Calculated properties

1. loss of one H atom from adsorbed H2O to the Mo(321) surface, leaving OH* and H*, at a fluorine precoverage of 10.8 atoms per nm², lateral cell area: 1.11 nm²: RPBE//rev-vdW-DF2 (remark: the barrier may be too high, as the path starts above the reactants' lowest state; the layer rearranges into a higher form than its reference, and a lower one may exist; it binds differently on the clean surface) energy of the transition state less that on the clean surface, both relative to the gas 0.88 eV
2. monoclinic O2Zr, complex formed by a hafnium-on-zirconium substitution and an yttrium-on-zirconium substitution, charge +1, spin 1, about C1 symmetry, nucleus: Y with 7 O at 2.17 to 2.37 Å, part of the defect, 2.37 Å from the atom with the most spin: HSE net spin on the atom (in its Voronoi cell) -0.006 electrons, net s spin on the atom (in its PAW sphere) -0.001 electrons, net p spin on the atom (in its PAW sphere) -0.004 electrons, net d spin on the atom (in its PAW sphere) -0.009 electrons, net f spin on the atom (in its PAW sphere) 0.001 electrons
3. gaseous ZnMePh, name: methyl(phenyl)zinc: CCSD(T)//ωB97X-D3(BJ) (remark: not checked against measurements) vertical ionization energy 9.05 eV, adiabatic ionization energy 8.70 eV
4. gaseous Ag(C10H10F7O2)(PEt3) (C10H10F7O2 has SMILES CC(C)(C)C(=O)C=C([O-])C(F)(F)C(F)(F)C(F)(F)F), from the crystal with space group Pbcn, 8 formula units per primitive cell: rev-vdW-DF2 lowest harmonic wavenumber 8 cm-1
5. V_As near the Al2O3/InAs(001) interface (In-terminated InAs), distance into InAs from interface 1 of 2.0 Å, interface 1 being the upper (001) face of InAs with cation termination, against Al2O3, neighbours 4 In: TASK (remark: one site in one model; one charge is only metastable; a nearby site is lower; a lower state of another sort isn't counted; includes a wider rearrangement of the stack; the defect moves or rebonds away from this site; not converged with the cell's size; the same calculation in HSE06 missed its lab check) transition level above valence band of InAs (+2/+1) -0.10 eV, transition level above valence band of InAs (+1/-1) 0.91 eV
6. hydrogen-passivated silicon (111) surface, reaction CH3(g) + H* → CH4(g) (abstraction by a radical) at a surface Si atom, lateral cell area of 1.15 nm²: r²SCAN+rVV10 zero-point correction to the activation barrier (from the adsorbed state) 0.00 eV, zero-point correction to the transition-state energy (relative to the separated reactants) 0.03 eV, zero-point correction to the adsorption energy before reaction 0.03 eV, zero-point correction to the reaction energy (from the separated reactants to the separated products) 0.19 eV
7. interstitial O near the interface of amorphous Al2O3 on amorphous SiO2, 5.5 Å into the amorphous Al2O3 from interface 2, bonded to 1 O at charge +2, bonded to 2 Al at charge -2: HISS (remark: one site in one model; includes a wider rearrangement of the stack; the defect moves or rebonds away from this site; not converged with the cell's size; its depth differs with its charge; the same calculation in HSE06 missed its lab check) transition level above valence band of amorphous Al2O3 (0/-2) 2.97 eV
8. gaseous InMe3(C2H4), name: (ethylene)trimethylindium: binary-encounter-Bethe (BEB) theory on G0W0 levels//ωB97X-D3(BJ) (remark: not checked against measurements) total electron-impact ionization cross section at 10 eV 0.366 Å², total electron-impact ionization cross section at 12 eV 1.20 Å², total electron-impact ionization cross section at 15 eV 3.39 Å², total electron-impact ionization cross section at 20 eV 7.92 Å², total electron-impact ionization cross section at 30 eV 14.4 Å², total electron-impact ionization cross section at 50 eV 19.5 Å²
9. the aqueous half-reaction [GeF2(OH)3]⁻ + 2 H⁺ + 2 e⁻ ⇌ [GeF2(OH)]⁻ + 2 H2O: ωB97M-V/SMD//B3LYP-D4 with 12 explicit outer waters (remark: the method's mean absolute error on like measurements is 0.19 V) standard reduction potential vs SHE -0.21 V
10. the reaction Al(iPr-amd)I* → AlI* + iPr-amd* on Al/Cu-terminated η2-CuAl(001) (axes b < c < a), iPr-amd: N,N'-diisopropylacetamidinate: rev-vdW-DF2 (remark: this method missed its lab check) activation barrier from the adsorbed reactant 1.14 eV
11. hydroxyl-covered (0001) face of alpha-Al2O3 with 15.3 bridged OH groups/nm², band of the bend of CH bonded to two C (mixed with the C-C stretch of CH bonded to two C; the highest in wavenumber of 9 such; one mode per cell) at the reacting site after the step O-H* + SiPh(OMe)3 → O-SiPh(OMe)2* + MeOH, A_cell = 1.4 nm²: rev-vdW-DF2 (remark: not checked against measurements; the product may have lower forms) infrared intensity (per cell, field normal to the surface) 0.3 km/mol
12. clean Ir(111) surface, surface Ir atom (bonded to 9 Ir, and to O of the adsorbate; 0.1 Å above the adsorbate-free surface's top heavy atom; one of 3 alike) beside intact adsorbed Ti(OMe)4, at a coverage of 0.98/nm²: r²SCAN+rVV10 shortest bond length Ir-Ir 2.70 Å, longest bond length Ir-Ir 2.78 Å, bond length Ir-O (to the adsorbate) 2.13 Å